Calculated properties

Li4SnSe4 (Pmn21), no spin / r2SCANh / formation energy: -1.13 eV per atom
V4NiCuO12 (C2, no. 5) / r2SCAN+U / bulk modulus: 73 GPa
HgMg4S5 (R3m, no. 160) / DFT (r2SCAN) / density: 3.26 g/cm³ / energy above competing phases: 38 meV/atom / cohesive energy: 3.56 eV/atom
zirconium oxide (P2_1/m, no. 11) / DFT (r2SCAN) / lattice thermal conductivity along a at 300 K by the Boltzmann equation in r2SCAN: 13.16 W/(m K) / lattice thermal conductivity along b at 300 K by the Boltzmann equation in r2SCAN: 14.88 W/(m K) / lattice thermal conductivity along c at 300 K by the Boltzmann equation in r2SCAN: 13.40 W/(m K) / free path beyond which half of the heat is carried at 300 K by the Boltzmann equation in r2SCAN: 37.5 nm / mean lattice thermal conductivity with one isotope of each element at 300 K by the Boltzmann equation in r2SCAN: 13.71 W/(m K) / share of the heat-carrying phonons' scattering that is by four-phonon collisions at 300 K by the Boltzmann equation in r2SCAN: 4.0 %; vs measured: ZrO2 (phase not stated): thermal conductivity 2.1 W/(m K) (ceramic, 298 K), thermal conductivity 2 W/(m K) (273 to 1473 K)
xenotime terbium(III) phosphate / DFT (r2SCAN) / bulk modulus: 154 GPa
diarsenic pentasulfide (Pccn, no. 56) / hybrid DFT (HSE06) / formation energy: -0.07 eV per atom; vs measured: As2S5 (phase not stated): formation enthalpy -146 kJ/mol (298 K)
SrPtCd (Pnma), (112) surface / DFT (r2SCAN) / surface energy: 0.79 J/m²
ZnZrNb2O8 (C2/c), (010) surface / DFT (r2SCAN) / ionization energy: 7.74 eV
BiLuTe3 (R3m, no. 160) / r2SCAN+rVV10 / computed band gap: 1.27 eV
pyroxene MnCaGe2O6 / HSE06, on the structure from r2SCAN+U, of the electrons alone, at long wavelengths / birefringence: 0.048 / refractive index: 1.822
indium trifluoride (R-3c, no. 167) / DFT (r2SCAN) / magnetic moment: 0.00 μB per atom
Y3InS6 (Cmc21), (021) surface / DFT (r2SCAN) / surface energy: 0.65 J/m²
AlCuGeS4 (I-4, no. 82) / r2SCAN+D4 / magnetic moment: 0.00 μB per atom
SmPtGe (Pnma) / DFT (r2SCAN) / least Grüneisen parameter of a zone-centre line above 50 cm⁻¹: 0.77 / highest zone-centre line's Grüneisen parameter: 1.55 / highest zone-centre line's slope with pressure: 2.81 cm⁻¹ per GPa / highest vibration at Γ, without the longitudinal shift: 220 cm⁻¹ / highest Raman-active line's slope with pressure: 2.81 cm⁻¹ per GPa / bulk modulus under hydrostatic pressure: 121 GPa
TaNb4Sb2 (I4/mmm) / r2SCAN+rVV10, from the Fermi surface / mean plasma frequency: 4.54 eV
Sc2SbO (Pmmn) / DFT (r2SCAN) / shear modulus: 34 GPa / Young's modulus: 93 GPa
LaNiGe2 (Cmcm) / linear response in r2SCAN / electron-phonon coupling λ: 0.40
HfTi2C (Cmmm) / DFT (r2SCAN) / root-mean-square Fermi velocity: 3.46 10⁵ m/s
ZnMg2S3 (Cmc2_1, no. 36) / DFT (r2SCAN) / density: 2.69 g/cm³ / energy above competing phases: 24 meV/atom / cohesive energy: 3.71 eV/atom
HgBa (Pm-3m, no. 221) / the Boltzmann equation for a metal (r2SCAN, scaled by Ziman's formula, with PBEsol's spin-orbit correction) / phonon-limited resistivity at 77 K by Ziman's formula in r2SCAN, with any correction for spin-orbit coupling: 6.49 μΩ cm
Sc3Cu2Ga (P-3m1), (10-13) surface / DFT (r2SCAN) / surface energy: 1.51 J/m²
AlB2-type hafnium diboride / r2SCAN, from the optical spectrum / plasma energy of the free electrons: 4.82 eV
orthorhombic VErO3 / r2SCAN+U / volume: 11.0 Å³ per atom
SrBAsO5 (P31) / Boltzmann equation in r2SCAN / share of the lattice thermal conductivity that is tunnelling between modes at 300 K by the Boltzmann equation in r2SCAN: 18.90 % / ratio of the best direction's lattice thermal conductivity to the worst's at 300 K by the Boltzmann equation in r2SCAN: 1.94 / lattice thermal conductivity in r2SCAN at 300 K in the worst direction: 1.86 W/(m K) / mean width of the phonons, as a share of their frequency, at 300 K by the Boltzmann equation in r2SCAN: 2.61 % / mean lattice thermal conductivity at 300 K by the Boltzmann equation in r2SCAN: 2.44 W/(m K)